Simulation summary

Task: estimate the r²SCAN+rVV10 result for the (0001) surface plane of AlGa2S4 (#164).
Answer: IE (semilocal DFT) 7.62 eV and χ (semilocal DFT) 5.73 eV

Task: estimate the r²SCAN+U result for the (010) surface of CaLaNiTaO6 (Pc) (against: GaAs) (remark: about 0.4 eV more on a face of like energy).
Answer: IE (semilocal DFT) 6.41 eV and χ (semilocal DFT) 2.35 eV

Q: What does r²SCAN+rVV10 give for the (010) surface of thenardite (Na2SO4) (Fddd)?
A: The IE (semilocal DFT) is 7.40 eV and the χ (semilocal DFT) is 1.42 eV.

Q: What does r²SCAN+rVV10 give for the (110) surface plane of BiO6ScSn (#102)?
A: The IE (semilocal DFT) is 7.92 eV and the χ (semilocal DFT) is 6.58 eV.